We ran r2SCAN on Ba2CaTaO6 [C2/m] (-0.5% biaxial strain in the (001) plane) and found that its calculated band gap is 0.00 eV.

When La6ZnCuAl6Si4 [P-62m] is calculated with PBEsol, the density of states within about 0.4 eV of the Fermi level is 0.450 states/eV per atom.